Task: estimate the r2SCAN+rVV10 result for a neutral Si atom on Sb's site in clean GaSb(110) (1.58 nm² cell).
Answer: average Si–host bond length in the topmost atomic layer 2.40 Å, mean Si–host bond distance with Si in the 2nd atomic layer 2.41 Å, mean distance from Si in the third atomic layer to its bonded host neighbours 2.42 Å, average Si bond length to host neighbours, 4th atomic layer 2.42 Å and average bond length between a Si atom in the sixth atomic layer and its host neighbors 2.42 Å

Q: What does RPBE on r2SCAN geometries give for Rh substituting for N (Rh(N)) in dititanium nitride (Ti2N) (space group P42/mnm, #136) (remark: not checked against measurements)?
A: The heat of solution of rhodium (references: bulk Rh, N2) is 6.00 eV.